compound	space group	system	experiment	functional	remark	result
Sc2LuAlO6	P-6m2	+3% axial strain in the [0001] direction	-	PET-OMat-S (machine-learned potential)	-	E_strain 6.647 meV per atom; axial stress under uniaxial loading (tensile positive) 5.822 GPa
Pb2TiSnO6	I4mm	-	-	SevenNet-l3i5 (machine-learned potential)	-	lowest zone-center optical phonon frequency (negative if imaginary) -63.45 1/cm
Ti3WNi2Al6	P2/m	-	-	PBEsol	-	volume per atom 14.4 Å^3/atom
Li4Cd2SnGeS8	Pm	at 0.5 GPa	-	PBEsol	-	volume per atom 21.4 Å^3/atom
Ti2SiGe	P2/m	-3.6% uniaxial strain along [100]	-	r²SCAN	without LO-TO splitting	ω_max(Γ) 354 1/cm
wurtzite AgBr	P6_3mc	-	AgBr (bromirite, Fm-3m): static permittivity 12.4	PBEsol	doubtful	static dielectric constant κ 7.1
LiPdGaF6	P-31c	-	-	r²SCAN	-	volume per atom 11.3 Å^3/atom
Li2Ag2VO4	Amm2	-	-	PBE+U	-	lattice parameter a 5.850 Å; lattice parameter b 9.263 Å; c lattice constant 9.743 Å
ordered Hf0.25Zr0.75S2	Amm2	-	-	r²SCAN	doubtful: it includes the strain energy of another functional's geometry	formation energy -1.57 eV/atom
Na3SbS3	R3c	at 6 GPa	-	PET-OMat-S (machine-learned potential)	-	volume per atom 19.8 Å^3/atom
ordered Ga0.5Al0.5P	P-4m2	constrained to the InAlP2 lattice	-	RPBE	-	hole effective mass (harmonic mean over directions) 0.213 m0
ZnRh2O4 spinel	-	-	-	revPBE	-	electron band mass 0.52 m0